Simulation summary

Task: estimate the rVV10 result for the (100) facet of orthorhombic RuB2 (5.7 Å thick layer).
Answer: density of states within about 0.2 eV of the Fermi energy 0.367 states/eV per atom

Q: What does LDA give for the (001) surface of Ta2VC3 (Immm) (4.6 Å film)?
A: The density of states within about 0.2 eV of the Fermi energy is 0.708 states/eV per atom.

Q: What does LDA give for ReWS4 (#6)?
A: The density of states within about 0.2 eV of the Fermi energy is 0.442 states/eV per atom.

Q: What does PBE give for a (100) film of W2Mo3 (~13 Å slab cut parallel to {211} of the cubic parent structure, with Nb occupying the outermost Mo sites)?
A: The density of states within about 0.2 eV of the Fermi energy is 0.715 states/eV per atom.